| Formula | Space group | System | Functional | Result |
|---|---|---|---|---|
| Ti<sub>2</sub>TaNbCo<sub>12</sub> | P4/mmm, No. 123 | under uniaxial strain of -0.8% in the [100] direction | r2SCAN | lattice constant c 3.581 Å; mass density 9.833 g cm⁻³; avg. NN distance r<sub>NN</sub> 2.502 Å; shortest Co nearest-neighbour distance 2.489 Å; largest Co–ligand distance in the first coordination shell 2.550 Å; mean transverse strain ε<sub>trans</sub> 0.269 % |
| Ga<sub>2</sub>Se<sub>3</sub> | P6<sub>1</sub>, No. 169 | (10-10) in-plane biaxial strain of -0.5% | HSE06 | lattice constant c 18.99 Å; mass density 4.933 g cm⁻³; avg. NN distance r<sub>NN</sub> 2.380 Å; shortest Se nearest-neighbour distance 2.335 Å; largest Se–ligand distance in the first coordination shell 2.474 Å; (10-10) out-of-plane strain 0.281 % |